With PBEsol ΔSCF on r2SCAN+rVV10 geometries, we obtain for a surface Pd atom (bonded to 9 Pd, and to O of the adsorbate; 0.1 Å above the adsorbate-free surface's top heavy atom) beside intact adsorbed HCOOH on bare Pd(111) (coverage 0.95 per nm²) a Pd 3d5/2 core-level binding energy relative to E$_{F}$ (calibrated against one experimental peak) of 335.04 eV and a Pd 3d5/2 binding energy shift relative to the substrate peak of -0.05 eV.